Calculated properties

- Ta₂PdS₆ in No. 12, (001)-plane biaxial strain: +1.5%: rVV10 electronic density of states near the Fermi level (within about 0.2 eV) 0.102 states/eV per atom, energy relative to the unstrained structure 3.072 meV atom⁻¹, half-trace of the in-plane stress tensor (compression negative) 1.656 GPa
- Li₂PdIn in No. 216: PBEsol electronic density of states near the Fermi level (within about 0.2 eV) 0.371 states/eV per atom, average electron speed at the Fermi level 8.840 10⁵ m/s, G_H 22.45 GPa, Young's modulus E in the Hill approximation 60.70 GPa, C11 78.72 GPa, C12 62.92 GPa